r2SCAN meta-GGA run on amorphous InGaZnO4 of low density (4.75 g/cm³), In atom (bonded to 5 O; 3.95 Å from the defect) at an O vacancy holding two H (charge 0; as two H on metals; the missing O was bonded to 1 In and 3 Zn; nearest metals Zn at 1.9 Å, In at 2.0 Å, Zn at 2.1 Å, Zn at 2.9 Å and Zn at 3.1 Å) (remark: such values missed their lab check, which had only other elements; a learned potential made the glass) finished: quadrupole coupling C_Q of ¹¹⁵In = -140 MHz, field-gradient asymmetry η = 0.35
r2SCAN meta-GGA run on alpha-quartz SiO₂ [#154], Ge(Si)-Naᵢ complex, charge state +1 (remark: such values missed their lab check) finished: initial-state Si 2p binding-energy shift from the perfect crystal (one atom 4.0 Å from the defect's centre) = 0.96 eV
r2SCAN+rVV10 run on H2 adsorbed on bare TiN(100), coverage 0.86 per nm², intact finished: shortest bond from adsorbate H to surface Ti = 2.25 Å, largest change in H-H bond length on adsorption = 0.015 Å
transition-state theory on r2SCAN+rVV10 run on bare Ru(0001), HfI4 adsorbed on a full inhibitor layer of butanethiol (bound by BuSH → C4H9S* + ½ H2; 5.7 per nm²), less one molecule per cell,, 1.57 nm² cell (remark: not checked against measurements; it binds more strongly between the inhibitors; rates may be too high at low temperature; with estimated vibrations) finished: Arrhenius activation energy of molecular desorption (250 °C) = 0.61 eV, log10 of the prefactor of molecular desorption in s⁻¹ (250 °C) = 17.8, log10 of the rate constant of molecular desorption in s⁻¹ (150 °C) = 10.5, log10 of the rate constant of molecular desorption in s⁻¹ (250 °C) = 11.9, log10 of the rate constant of molecular desorption in s⁻¹ (350 °C) = 12.9
B2GP-PLYP-D3(BJ)//ωB97X-D3(BJ) run on appearance of Cl⁺ from gaseous TiClBr under electron impact (co-products: TiBr + 2 e⁻) (remark: not checked against measurements) finished: thermochemical threshold energy at 0 K = 17.94 eV
HSE06 hybrid DFT run on cubic Y2O3 [Ia-3], vacancy of O, net spin 0 μB at charge +2 and 1 μB at charge +1 (remark: the host also self-traps holes; such values missed their lab check) finished: emission width at 0 K (hole capture at charge +1) = 0.49 eV
r2SCAN+rVV10 run on isolated GaN(112̄0) slab of 10 cation planes built from the P6_3mc wurtzite phase, surface loading of 1 NH₃ for every 29 Å² of each face (remark: not checked against measurements) finished: mean cation Bader charge in cation layer 1 (counted from the surface, mean of both faces) = 1.58 e, mean cation Bader charge in cation layer 2 (counted from the surface, mean of both faces) = 1.63 e, mean cation Bader charge in cation layer 3 (counted from the surface, mean of both faces) = 1.62 e, mean cation Bader charge in cation layer 4 (counted from the surface, mean of both faces) = 1.62 e, mean cation Bader charge in cation layer 5 (counted from the surface, mean of both faces) = 1.62 e
r2SCAN on rescaled RPBE geometries run on Co [P63/mmc], interstitial B, ferromagnetic, under 1 bar each of B2H6 and H2, if no compound forms (remark: the same calculation in RPBE missed its lab check on heats of solution; this functional tends to overestimate metals' moments; beyond the dilute limit, so only a formal value) finished: log10 of the solubility in B atoms per host atom (400 °C) = -1.3, log10 of the solubility in B atoms per host atom (800 °C) = 1.2
PBEsol ΔSCF on r2SCAN+rVV10 geometries run on uncovered (111) face of copper, surface Cu atom (bonded to 9 Cu, and to Mo of the adsorbate; 0.1 Å below the adsorbate-free surface's top heavy atom) beside intact adsorbed MoOCl4, areal coverage of 1.14 per square nanometer (remark: its lab check passed, but had no case like this; at best metastable, as a reacted form is lower) finished: core-level Cu 2p3/2 binding energy (from the Fermi level, calibrated to one measured line) = 932.80 eV, core-level Cu 2p3/2 binding-energy shift (relative to the substrate's own line) = -0.01 eV
r2SCAN meta-GGA run on amorphous In-Ga-Zn oxide (In:Ga:Zn = 5:1:3), O atom (neighbours Zn at 1.92 Å (which has 4 O), In at 2.04 Å (6 O), In at 2.06 Å (6 O)), defect-free, quenched sample 4 (remark: not checked against measurements; a learned potential made the glass) finished: initial-state O 1s binding-energy shift (relative to its element's mean in the defect-free film) = -0.33 eV
CCSD(T)//ωB97X-D3(BJ) run on gaseous GeHMe, name: hydrido(methyl)germanium (remark: not checked against measurements) finished: vertical ionization energy = 8.88 eV, adiabatic ionization energy = 8.46 eV, vertical electron affinity = 0.70 eV, adiabatic electron affinity = 0.77 eV, anion vertical detachment energy = 0.79 eV
r2SCAN meta-GGA run on cation-codoped polar orthorhombic HfO₂ containing Gd (6.25% of cation sites) and Nb (6.25% of cation sites), relaxed lattice parameters and positions (zero stress), one Hf₂₈Gd₂Nb₂O₆₄ SQS, no configurational averaging (remark: not checked against measurements) finished: mean optical permittivity = 4.80
PW6B95-D3(BJ)//ωB97X-D3(BJ) run on gas-phase silylation Pt(CH3)2(cod) + Si2H6 → Pt(SiH3)(CH3)(cod) + SiH3CH3, cod: 1,5-cyclooctadiene (remark: not checked against measurements) finished: reaction enthalpy at 298 K = -92.2 kJ/mol
PW6B95-D3(BJ)//ωB97X-D3(BJ) run on gas-phase insertion Pt(CH3)2(cod) + SiCl2 → Pt(SiCl2CH3)(CH3)(cod), cod: 1,5-cyclooctadiene (remark: the same calculation in ωB97M-V missed its lab check on transition metals' reaction enthalpies) finished: reaction enthalpy at 298 K = -271.9 kJ/mol
ωB97M-V//ωB97X-D3(BJ) run on gaseous MoCp(NH2)2, name: diamido(cyclopentadienyl)molybdenum (remark: a ground state's spin is unsure) finished: Mo 4d share of the extra electron's orbital in the relaxed anion = 74 %, Mo 5s share of the extra electron's orbital in the relaxed anion = 15 %, C 2p share of the extra electron's orbital in the relaxed anion = 7 %, root-mean-square radius of the extra electron's orbital in the relaxed anion = 1.7 Å
B2GP-PLYP-D3(BJ)//ωB97X-D3(BJ) run on gaseous Ir(O)H2⁺, triplet, cation of: dihydridooxoiridium (remark: the singlet is spin-contaminated, so the true gap is probably about twice this) finished: electronic energy of the singlet relative to the triplet = 0.26 eV